First-principles data

At the RPBE on r2SCAN geometries level, interstitial Mn in Nb2N [P-31m] (remark: not checked against measurements; it pushes an atom of N off its site) shows an E_sol(Mn) vs. bulk Mn of 4.45 eV. According to PBE0-D3(BJ) on r2SCAN+rVV10 geometries, the reaction Ge-Se + CH3OH → Ge-OCH3 + H-Se of one molecule with one Ge-Se bond in GeSe glass (one scissile bond of 2.36 Å selected for a low-lying transition state, with 4 Se around the target Ge and 2 Ge around the leaving Se, whose other bond is at 97° to it) (remark: a learned potential made the glass; a higher saddle may lie on the way) has a calculated electronic gap of the cell at k = 0 in the transition state (TS) of 2.02 eV. At the DFT (r2SCAN) level, an O atom (bonded to 3 Zn; to 1 In and 3 Zn without the defect; 1.64 Å from the defect) at interstitial H (charge -1; as a hydroxyl; nearest metals Zn at 2.3 Å, Zn at 2.3 Å, Zn at 2.5 Å, Zn at 2.5 Å and In at 2.6 Å) in indium zinc oxide (amorphous, 1 In per 5 Zn) (remark: not checked against measurements; a learned potential made the glass; it may ionize in a larger cell; metals trap two of the electrons, and in HSE06 such forms are almost never as stable as charge +1; without the cell's charged background, about 0.2 eV higher per unit of positive charge; with the core hole its sign may differ) shows an initial-state O 1s core-level binding energy shift relative to the O average in the defect-free film of -0.23 eV and an O 1s binding energy shift in the initial-state approximation, relative to the same atom without the defect of -0.03 eV. According to DFT (r2SCAN), Sn-doped GaAs (F-43m, 6.25% of As sites substituted, 1.4×10²¹ cm⁻³) (periodic dopants in the neutral charge state, lattice vectors of the r2SCAN-relaxed undoped host, spin-orbit effects omitted) (remark: not checked against measurements) has a Fermi level penetration into the valence band (rigid bands of the pure host, same hole density) of 0.348 eV and a rigid-band density of states at the Fermi level of the undoped host at the same hole concentration of 6.4e+21 per eV per cm³. At the PBEsol ΔSCF on r2SCAN+rVV10 geometries level, a Si atom (in C4H12N2Si; bonded to 2 N, and to 2 Ir of the surface) of reacted SiH2(NMe2)2 (split into C4H12N2Si (on Ir) and 2 × H (on Ir)) on Ir(111) (clean surface) (adsorbate coverage of 0.98 per nm²) (remark: not checked against measurements; other products may be lower) shows a core-level Si 2p3/2 binding-energy shift (relative to Si bonded to 2 H and 2 N in gaseous SiH2(NMe2)2, after adding the adsorbate-free surface's work function) of -0.63 eV. According to harmonic transition-state theory on r2SCAN+rVV10//rev-vdW-DF2, SiFN(CH₃)₂_ad → N(CH₃)₂_ad + SiF_ad on ZrSi₂(021) (Si-term., c < a < b) (remark: the same calculation in rev-vdW-DF2 missed its lab check on barriers) has a log10 of the forward rate constant in s⁻¹ at 200 °C of 5.8, a log10 of the forward rate constant in s⁻¹ at 300 °C of 7.0, a log10 of the forward rate constant in s⁻¹ at 400 °C of 7.8 and a log10 of the site-normalized backward rate constant in s⁻¹ at unit coverages, 300 °C of 1.3. According to DFT (r2SCAN), the Mn_Mo + O_i defect complex in molybdenum [Im3̄m, No. 229] (cell with 108 lattice sites, defect–defect distance 3.90 Å, 1 bridging host atom, O 6-fold coordinated to Mo) (remark: not checked against measurements; the functionals find different magnetic states; this functional magnetizes the host in some of these cells, perhaps spuriously) has a binding energy (positive for attraction) of -0.012 eV. At the hybrid DFT (HSE06) level, a Ge monovacancy in the vicinity of the Si₀.₇₅Ge₀.₂₅(001)/SiO₂ interface with Si₀.₇₅Ge₀.₂₅ epitaxially strained to Si (4.7 Å into Si₀.₇₅Ge₀.₂₅ from interface 2, local environment 1 Ge + 3 Si) (remark: one site in one model) shows a net spin moment, q = -2 of 0.00 μB and a shortest Si-Si distance across the vacancy in charge state -2 of 2.58 Å. At the DFT (r2SCAN) level, B diffusion along the Σ13 (31-40)[0001] symmetric tilt grain boundary in hcp Ru (remark: this method missed its lab check) shows an Arrhenius activation energy for diffusion along [0001], including any point-defect formation term of 1.13 eV, an Arrhenius activation energy for diffusion along [57̄20], including any point-defect formation term of 2.30 eV, a change in diffusion activation energy from bulk to boundary (direction of lowest activation energy) of -0.62 eV and an activation energy in the easiest direction minus the bulk value, plus the segregation energy of -2.43 eV. At the PBEsol on HSE06 geometries level, a Sc–Hf defect pair (Sc(Al)–Hf(Al)) in wurtzite aluminium nitride [P6₃mc, No. 186] (charge -1, spin 1, about Cs symmetry, nucleus: Al with 4 N at 1.80 to 1.91 Å, 3.2 Å from the atom with the most spin, mean of 2 alike) (remark: the isotropic part lacks core polarization) shows an isotropic hyperfine parameter a for ²⁷Al of 13.2 MHz and a ²⁷Al anisotropic hyperfine constant b (A∥ = a + 2b) of 0.67 MHz. At the r2SCAN+rVV10 level, the band of the rock of SiH2 bonded to C and Ge (mixed with the rock of CH3 bonded to Si; one mode per cell) at the reacting site after the step SiH3CH3(g) → SiH2CH3* + H* (at the two atoms of one dimer (bare Ge and bare Ge)) on otherwise H-terminated Si(001)-2×1 (lateral cell size 2.4 nm²) (remark: not checked against measurements; the product may have lower forms) shows an IR intensity per cell with the field normal to the surface of 1.6 km/mol. According to r2SCAN+rVV10, the reaction W(CO)6 → W(CO)5* + CO (neutral ligand's displacement) on hydroxylated m-HfO₂(1̄11) with 2.3 terminal and 2.3 bridging OH groups per nm² (1.31 nm² slab cell) has a Bader partial charge of the reacting oxygen atom at the transition state of -1.34 e, a Bader partial charge of the reacting tungsten atom at the transition state of 1.67 e and a Bader partial charge of the reacting carbon atom at the transition state of 0.97 e.